First-principles data

[DFT (r2SCAN)] Ti2VRh9 [P4/mmm]: reflectance at 450 nm = 72 %, reflectance at 550 nm = 69 %, reflectance at 633 nm = 67 %, reflectance at 650 nm = 67 %
[DFT (r2SCAN)] LaAu3Al [P63/mmc]: reflectance at 450 nm = 53 %, reflectance at 550 nm = 58 %, reflectance at 633 nm = 61 %, reflectance at 650 nm = 62 %
[DFT (r2SCAN)] YSc5Ga6 [#71]: reflectance at 450 nm = 59 %, reflectance at 550 nm = 58 %, reflectance at 633 nm = 59 %, reflectance at 650 nm = 59 %
[DFT (r2SCAN)] Nb2Ge [Pnma]: reflectance at 450 nm = 50 %, reflectance at 550 nm = 54 %, reflectance at 633 nm = 56 %, reflectance at 650 nm = 56 %
[DFT (r2SCAN)] HfPd6Cu2 [#12]: reflectance at 450 nm = 54 %, reflectance at 550 nm = 59 %, reflectance at 633 nm = 62 %, reflectance at 650 nm = 62 %
[DFT (r2SCAN)] Sc4Pt2AgAu [R-3m]: reflectance at 450 nm = 22 %, reflectance at 550 nm = 36 %, reflectance at 633 nm = 55 %, reflectance at 650 nm = 57 %
[DFT (r2SCAN)] Sc6PdAs2S3 [#12]: reflectance at 450 nm = 31 %, reflectance at 550 nm = 35 %, reflectance at 633 nm = 35 %, reflectance at 650 nm = 35 %
[DFT (r2SCAN)] CaPdZnGa2 [#119]: reflectance at 450 nm = 47 %, reflectance at 550 nm = 66 %, reflectance at 633 nm = 69 %, reflectance at 650 nm = 70 %
[DFT (r2SCAN)] PrNiP [#194]: reflectance at 450 nm = 30 %, reflectance at 550 nm = 35 %, reflectance at 633 nm = 39 %, reflectance at 650 nm = 41 %
[DFT (r2SCAN)] NiIrZn [#12]: reflectance at 450 nm = 56 %, reflectance at 550 nm = 62 %, reflectance at 633 nm = 65 %, reflectance at 650 nm = 66 %
[DFT (r2SCAN)] Sr12Cu6In [#204]: reflectance at 450 nm = 47 %, reflectance at 550 nm = 59 %, reflectance at 633 nm = 57 %, reflectance at 650 nm = 54 %
[DFT (r2SCAN)] Ca3Pd9B2Bi [#164]: reflectance at 450 nm = 47 %, reflectance at 550 nm = 56 %, reflectance at 633 nm = 57 %, reflectance at 650 nm = 58 %
[DFT (r2SCAN)] Ga5Al [Cmmm]: reflectance at 450 nm = 94 %, reflectance at 550 nm = 94 %, reflectance at 633 nm = 93 %, reflectance at 650 nm = 93 %
[DFT (r2SCAN)] Sc2MgPt9 [#123]: reflectance at 450 nm = 69 %, reflectance at 550 nm = 60 %, reflectance at 633 nm = 54 %, reflectance at 650 nm = 53 %
[DFT (r2SCAN)] MgPt2Al [#225]: reflectance at 450 nm = 58 %, reflectance at 550 nm = 51 %, reflectance at 633 nm = 63 %, reflectance at 650 nm = 65 %
[DFT (r2SCAN)] Y2Pd4SnGe3 [#115]: reflectance at 450 nm = 42 %, reflectance at 550 nm = 45 %, reflectance at 633 nm = 61 %, reflectance at 650 nm = 63 %
[DFT (r2SCAN)] BaPd2Ag3 [P6/mmm]: reflectance at 450 nm = 42 %, reflectance at 550 nm = 49 %, reflectance at 633 nm = 53 %, reflectance at 650 nm = 55 %
[DFT (r2SCAN)] BaIn11Ga [#12]: reflectance at 450 nm = 83 %, reflectance at 550 nm = 82 %, reflectance at 633 nm = 83 %, reflectance at 650 nm = 83 %
[DFT (r2SCAN)] CaAuIn4 [#63]: reflectance at 450 nm = 70 %, reflectance at 550 nm = 68 %, reflectance at 633 nm = 71 %, reflectance at 650 nm = 71 %
[r2SCAN+rVV10] CaSnSe2F [#129]: reflectance at 450 nm = 27 %, reflectance at 550 nm = 15 %, reflectance at 633 nm = 16 %, reflectance at 650 nm = 17 %
[DFT (r2SCAN)] GdNiSn [#62]: reflectance at 450 nm = 42 %, reflectance at 550 nm = 45 %, reflectance at 633 nm = 47 %, reflectance at 650 nm = 47 %
[DFT (r2SCAN)] Nd2Zn5Pb [#63]: reflectance at 450 nm = 56 %, reflectance at 550 nm = 51 %, reflectance at 633 nm = 50 %, reflectance at 650 nm = 52 %
[DFT (r2SCAN)] LaNi4Si4 [I4/m]: reflectance at 450 nm = 51 %, reflectance at 550 nm = 52 %, reflectance at 633 nm = 55 %, reflectance at 650 nm = 55 %
[DFT (r2SCAN)] Mg2Pd5Pt5 [C2/m]: reflectance at 450 nm = 63 %, reflectance at 550 nm = 68 %, reflectance at 633 nm = 69 %, reflectance at 650 nm = 70 %
[DFT (r2SCAN)] Ni3AuSi6 [R-3m]: reflectance at 450 nm = 48 %, reflectance at 550 nm = 48 %, reflectance at 633 nm = 50 %, reflectance at 650 nm = 51 %
[r2SCAN+rVV10] La3YSb2 [Immm]: reflectance at 450 nm = 38 %, reflectance at 550 nm = 38 %, reflectance at 633 nm = 40 %, reflectance at 650 nm = 41 %
[DFT (r2SCAN)] LaRuC2 [#38]: reflectance at 450 nm = 41 %, reflectance at 550 nm = 42 %, reflectance at 633 nm = 45 %, reflectance at 650 nm = 47 %
[DFT (r2SCAN)] AgAuGa4 [#123]: reflectance at 450 nm = 81 %, reflectance at 550 nm = 74 %, reflectance at 633 nm = 63 %, reflectance at 650 nm = 61 %
[r2SCAN+rVV10] Ca5Sb3 [#193]: reflectance at 450 nm = 39 %, reflectance at 550 nm = 40 %, reflectance at 633 nm = 36 %, reflectance at 650 nm = 36 %
[DFT (r2SCAN)] Sc8CTe4S3 [#166]: reflectance at 450 nm = 28 %, reflectance at 550 nm = 31 %, reflectance at 633 nm = 36 %, reflectance at 650 nm = 36 %
[DFT (r2SCAN)] V2Mo [#69]: reflectance at 450 nm = 55 %, reflectance at 550 nm = 58 %, reflectance at 633 nm = 60 %, reflectance at 650 nm = 60 %
[DFT (r2SCAN)] Sc3TiRu4 [#166]: reflectance at 450 nm = 49 %, reflectance at 550 nm = 49 %, reflectance at 633 nm = 45 %, reflectance at 650 nm = 44 %